DFT results

With DFT-HSE06, we obtain for a vacancy–vacancy defect pair (Va_C–Va_C) in 3C-SiC (3C polytype, charge +1, spin 1/2, about Cs symmetry, nucleus: Si with 2 C at 2.02 Å and 3 Si at 2.38 to 2.63 Å, 2.63 Å from the atom with the most spin) (remark: the isotropic part lacks core polarization) a ²⁹Si a_iso of 100 MHz and an anisotropic HF interaction constant b for ²⁹Si (defined by A∥ = a + 2b) of -8.63 MHz.
Calculations on a tin–indium defect pair (Sn_Si–In_Si) in Si (charge 0, spin 1/2, about C3v symmetry, nucleus: Si with 3 Si at 2.34 to 2.35 Å and 1 Sn at 2.52 Å, 2.52 Å from the atom with the most spin, mean of 3 alike) with DFT-HSE06 (remark: the isotropic part lacks core polarization) yield a ²⁹Si a_iso of 3.21 MHz and an anisotropic HF interaction constant b for ²⁹Si (defined by A∥ = a + 2b) of -3.65 MHz.
Calculations on interstitial Ge in zinc-blende SiGe (space group F-43m) (an ordered alloy, charge +1, spin 1/2, about Cs symmetry, nucleus: Si with 4 Ge at 2.40 to 2.51 Å and 1 Si at 2.44 Å, 2.44 Å from the atom with the most spin, mean of 2 alike) with DFT-HSE06 (remark: this charge is never the stable one; the isotropic part lacks core polarization) yield a ²⁹Si a_iso of -43.9 MHz and an anisotropic HF interaction constant b for ²⁹Si (defined by A∥ = a + 2b) of -2.12 MHz.
Calculations on a hydrogen–vacancy defect pair (H_i–Va_O) in zircon-type HfSiO4 (charge 0, spin 1/2, about Cs symmetry, nucleus: Si with 1 H at 1.47 Å and 3 O at 1.62 Å, 3.18 Å from the atom with the most spin) with PBEsol on HSE06 geometries (remark: this charge is never the stable one; the isotropic part lacks core polarization) yield a ²⁹Si a_iso of -330 MHz and an anisotropic HF interaction constant b for ²⁹Si (defined by A∥ = a + 2b) of -9.15 MHz.
With PBEsol on HSE06 geometries, we obtain for a vacancy–germanium defect pair (Va_O–Ge_Si) in alpha-quartz SiO2 (space group P3221) (charge -1, spin 1/2, about C1 symmetry, nucleus: Si with 4 O at 1.57 to 1.63 Å, 3.27 Å from the atom with the most spin) (remark: a lower, rearranged state exists; the isotropic part lacks core polarization) a ²⁹Si a_iso of -37.9 MHz and an anisotropic HF interaction constant b for ²⁹Si (defined by A∥ = a + 2b) of -2.57 MHz.
With DD-PBE0 on HSE06 geometries, we obtain for a germanium-for-silicon substitution (Ge_Si) in beta-Si3N4 (charge -1, spin 1/2, about Cs symmetry, nucleus: Si with 4 N at 1.70 to 1.75 Å, 3.15 Å from the atom with the most spin) (remark: this charge is never the stable one; the isotropic part lacks core polarization) a ²⁹Si a_iso of -20.5 MHz and an anisotropic HF interaction constant b for ²⁹Si (defined by A∥ = a + 2b) of -1.12 MHz.
Calculations on a copper-for-silicon substitution (Cu_Si) in sinoite (Si2N2O) (charge +1, spin 2, about C1 symmetry, nucleus: Si with 1 O at 1.61 Å and 3 N at 1.71 to 1.74 Å, 3.15 Å from the atom with the most spin, mean of 2 alike) with PBEsol on HSE06 geometries (remark: the isotropic part lacks core polarization) yield a ²⁹Si a_iso of 4.95 MHz and an anisotropic HF interaction constant b for ²⁹Si (defined by A∥ = a + 2b) of -0.37 MHz.
With r2SCAN on HSE06 geometries, we obtain for a silicon-for-hafnium substitution (Si_Hf) in monoclinic HfO2 (charge -1, spin 1/2, about C1 symmetry, nucleus: Si with 3 O at 1.67 to 1.70 Å, part of the defect and with the most spin) (remark: the isotropic part lacks core polarization) a ²⁹Si a_iso of -1740 MHz and an anisotropic HF interaction constant b for ²⁹Si (defined by A∥ = a + 2b) of -59.6 MHz.
With PBEsol on HSE06 geometries, we obtain for Si on N's site in wurtzite AlN (space group P63mc) (charge +1, spin 1, about Cs symmetry, nucleus: Si with 4 Al at 2.26 to 2.41 Å, part of the defect and with the most spin) (remark: the isotropic part lacks core polarization) a ²⁹Si a_iso of -40.9 MHz and an anisotropic HF interaction constant b for ²⁹Si (defined by A∥ = a + 2b) of 34.0 MHz.